Simulation summary

r²SCAN+U gives ThScMnO5 [Pnma] a volumetric mass density of 6.47 g/cm³ and a decomposition energy (negative if stable) of 166 meV per atom.
r²SCAN+DMFT at 600 K with a fixed double counting, paramagnetic gives Mn3Mo2Si [P6_3/mmc] (double counting: fixed, bands: r2scan, kelvin: 600) a DMFT bandgap E_g in the PM phase of 0.0 eV and a DMFT long-time local moment along one axis in the paramagnetic state, maximum over sites of 1.02 μB.